Calculated properties

- alpha-cristobalite SiO<sub>2</sub> [P4<sub>1</sub>2<sub>1</sub>2], (001) surface, 7.0 Å film: LDA ionization energy 8.4 eV; vs lab value: SiO2 (amorphous): ionisation energy 9.4 eV
- galena (PbS) [Fm-3m], (001) surface, 8.9 Å film: LDA ionization energy 4.7 eV; vs lab value: PbS (Fm-3m): ionisation energy 5 eV (photoemission threshold)
- orthorhombic GaInPAs [Pmc2<sub>1</sub>]: r²SCAN energy of formation -0.4 eV/atom
- L11 PdPt, (11-20) surface, 8.2 Å film: GGA-PBEsol density of states within about 0.2 eV of the Fermi level 1.938 states/eV per atom
- trigonal Ga<sub>3</sub>In<sub>2</sub>YN<sub>6</sub> [P31m]: GGA-PBEsol density 6.164 g/cm³, mean distance to the nearest neighbour 2.000 Å, lattice constant a 5.861 Å, lattice constant c 5.539 Å, mean distance from In to its 4 nearest neighbours 2.114 Å, mean distance from Y to its 4 nearest neighbours 2.207 Å
- orthorhombic Mo<sub>2</sub>WTa [Cmm2]: GGA-PBE lattice constant a 3.197 Å, lattice constant b 4.555 Å, lattice constant c 9.014 Å
- monoclinic Zn<sub>2</sub>SSe [Cm], (010) surface, 3.9 Å film: GGA-PBEsol electron affinity 3.3 eV
- cubic ZnLi [Fd-3m], (001) surface, 7.4 Å film: LDA mean distance to the nearest neighbour 2.547 Å, distance between the film's outermost nuclei 6.606 Å, shortest distance between two atoms 2.463 Å